Simulation summary

r2SCAN meta-GGA predicts that Ti4Al3C6 [P63/mmc] has a bulk modulus of 219 GPa.
an optimally tuned hybrid (PBE-based, with a spin-orbit correction) gives perovskite ScRhO$_3$ an excess of the minimum direct energy gap over E$_g$ as predicted by the optimally tuned hybrid of 0.03 eV.